DFT results

## amorphous ternary oxide containing indium and zinc in a mole ratio of 1 to 5, Zn atom (bonded to 4 O; to 5 O without the defect; 2.42 Å from the defect) at interstitial H (charge -1; as a hydroxyl; nearest metals Zn at 2.4 Å, Zn at 2.5 Å, Zn at 2.7 Å, Zn at 2.8 Å and In at 2.8 Å)
r2SCAN results
remark: such values missed their lab check; a learned potential made the glass; it may ionize in a larger cell; metals trap two of the electrons, and in HSE06 such forms are almost never as stable as charge +1; includes a lasting rearrangement of the glass
quadrupole coupling C_Q of ⁶⁷Zn: 19.6 MHz
field-gradient asymmetry η: 0.57